DFT results

1. CaPt3Si2 [P6/mmm]: PBEsol lowest zone-center optical phonon frequency (negative if imaginary) -38.79 cm⁻¹
2. HfTi2Cr2N5 [R3m]: SevenNet-l3i5 (machine-learned potential) lowest zone-center optical phonon frequency (negative if imaginary) 34.58 cm⁻¹
3. C7H3F2As [P21/m]: rVV10 lowest zone-center optical phonon frequency (negative if imaginary) 26.95 cm⁻¹
4. TiW4 [I4/m]: EAM (force field) lowest zone-center optical phonon frequency (negative if imaginary) 127.4 cm⁻¹
5. Hf3Ta2SbN6 [P3m1]: MACE-MPA-0 (machine-learned potential) lowest zone-center optical phonon frequency (negative if imaginary) -73.73 cm⁻¹
6. ZnSiSbP [I2_12_12_1]: MACE-MPA-0 (machine-learned potential) lowest zone-center optical phonon frequency (negative if imaginary) 68.16 cm⁻¹
7. C14H20CuF12N2O2 [P2/c]: r2SCAN+D3(BJ) lowest zone-center optical phonon frequency (negative if imaginary) 17.29 cm⁻¹
8. Sr4Ni3As [Pmm2]: MACE-MPA-0 (machine-learned potential) lowest zone-center optical phonon frequency (negative if imaginary) 43.98 cm⁻¹
9. Co2PtNi [Pmmm]: LDA lowest zone-center optical phonon frequency (negative if imaginary) 126.3 cm⁻¹
10. Rb2TlScCl6 [P4/mmm]: PET-OMAD-S (machine-learned potential) lowest zone-center optical phonon frequency (negative if imaginary) -140.1 cm⁻¹
11. LiNCO [R3m]: PBEsol lowest zone-center optical phonon frequency (negative if imaginary) 80.43 cm⁻¹, ε∞ (isotropic average) 2.560, n_avg (long-wavelength limit, mean over directions) 1.600, birefringence (ne − no) 0.327
12. Y4Ir3Au [P4/mmm]: PET-OMat-S (machine-learned potential) lowest zone-center optical phonon frequency (negative if imaginary) 44.77 cm⁻¹